DFT results

In4P2BiSb (Pmm2), -1% uniaxial strain along [100] | HSE06 | theoretical band gap: 0.00 eV
InAl2As3 (Imm2) | r²SCAN | volume: 24.5 Å³ per atom
VOCl, 2D sheet, +4.8% biaxial strain in its plane | LDA | density of states within about 0.2 eV of the Fermi level: 0.916 states/eV per atom | spin polarisation near the Fermi level: 99.82 % | largest spin moment on one atom: 1.675 μB | energy relative to the unstrained cell: 43.89 meV/atom | mean in-plane stress, positive in tension: 7.075 N/m
Ti3Ir2Cu (P-3m1) | BLYP | density of states within about 0.2 eV of the Fermi level: 0.906 states/eV per atom
Ga7AlSe5S3 (P3m1) | HSE06+D3 | lattice constant a: 3.692 Å | lattice constant c: 32.50 Å | density: 4.355 g/cm³ | mean distance to the nearest neighbour: 2.408 Å | shortest distance from S to its first shell of neighbours: 2.359 Å | longest distance from S to its first shell of neighbours: 2.365 Å
1T-PtSe2, +0.5% uniaxial strain along [11-20] | r2SCAN+D3(BJ) | mean transverse strain: -0.323 %
Mo2VSnSe8 (P3m1) | r2SCAN+rVV10 (remark: doubtful: it includes the strain energy of another functional's geometry) | formation energy: -0.49 eV per atom
TiCr2AlC2 (P63/mmc), at 10 GPa | PBEsol | volume: 10.1 Å³ per atom
Tl2ZnF4 (I4/mmm) | WC | hole mass (harmonic mean over directions): 1.603 m_e
CoPd2NiGe8 (C2) | AM05 | density of states within about 0.4 eV of the Fermi level: 0.367 states/eV per atom
CaNiO2 (P4/mmm) | LDA | net magnetic moment: 0.10 μB per atom
C7H5ClO2 (P21) | DD-r2SCANH | theoretical band gap: 4.48 eV
CoAgSn2 (P-3m1) | vdW-DF | elastic constant C13: 49.31 GPa | elastic constant C33: 105.2 GPa | elastic constant C44: 32.27 GPa | Poisson's ratio (Hill average): 0.333 | longitudinal speed of sound in a polycrystal: 3.555 km/s | transverse speed of sound in a polycrystal: 1.778 km/s
Pd2AuSn (P4/mmm) | SCAN+rVV10 | volume: 16.5 Å³ per atom
Ca5Pt4 (C2/m), +1.5% biaxial strain in the (001) plane | LDA (remark: doubtful: the k-mesh, or the interpolation on it, may be too coarse) | density of states within about 0.2 eV of the Fermi level: 0.282 states/eV per atom
C20H8N2S4 (P21), at 4.5 GPa | rVV10 | mean electron effective mass: 5.79 electron masses
Na2VS2F (C2/m), +2.25% shear strain between [010] and [100] | optPBE-vdW | density of states within about 0.4 eV of the Fermi level: 0.432 states/eV per atom | largest spin moment on one atom: 1.519 μB
MgAu2Ga (P63/mmc) | WC (remark: doubtful: it includes the strain energy of another functional's geometry) | formation energy: -0.45 eV per atom
Ta2CrFeRu2 (C2/m), +4.5% uniaxial strain along [100] | PBEsol+DMFT | theoretical band gap: 0.00 eV
SnSiGeO6 (P1), +2.4% biaxial strain in the (010) plane | rigid-ion Morse (force field) | volume: 16.8 Å³ per atom
PtS (P42/mmc), +1.5% biaxial strain in the (001) plane, other dimensions held | PET-OMAD-S (machine-learned potential) (remark: without LO-TO splitting) | highest zone-center phonon frequency: 443 cm⁻¹
NbCo (Pmma) | MS-PBEl | density of states within about 0.2 eV of the Fermi level: 0.994 states/eV per atom | mean Fermi velocity: 3.296 10⁵ m/s
Cu9In2Ge (P4/mmm), +2% biaxial strain in the (110) plane | r²SCAN | strain normal to the (110) plane: -1.585 %
Al2Te2S3 (C2/m), on the lattice of Ga2Te2S3 | r2SCAN+D3(BJ) | hole mass (harmonic mean over directions): 0.253 m_e
Kr (Fm-3m) | r2SCAN+D4 | volume: 45.3 Å³ per atom
LuNi6Se8 (Fm-3m) | HSE06 | theoretical band gap: 0.00 eV
Hf6PbAs2 (P3), on the lattice of Hf6GeAs2 | r²SCAN | density of states within about 0.4 eV of the Fermi level: 0.413 states/eV per atom
MnN (I4/mmm) | PBEsol+DMFT | largest lasting moment of a d shell in the paramagnet: 3.309 μB | largest instantaneous moment of a d shell: 3.558 μB
BaSnF6 (Fm-3m), -0.8% biaxial strain in the (111) plane | PET-MAD-S 1.6+D3(BJ) (machine-learned potential) | energy relative to the unstrained cell: 0.056 meV/atom | mean in-plane stress, positive in tension: -0.081 GPa
CrPSiO (Pmc21), spins parallel | PBEsol | lattice constant a: 3.481 Å | lattice constant b: 7.567 Å | lattice constant c: 4.679 Å | density: 3.424 g/cm³ | mean distance to the nearest neighbour: 1.977 Å
SrCaPd2CuGe3 (P1), +1% uniaxial strain along [001] | PBEsol | theoretical band gap: 0.00 eV
HfPdNi2Si4 (Pm), +1.2% uniaxial strain along [001] | r²SCAN (remark: doubtful: it relaxed to a cell whose proportions differ from the given one's by over 8%) | volume: 13.8 Å³ per atom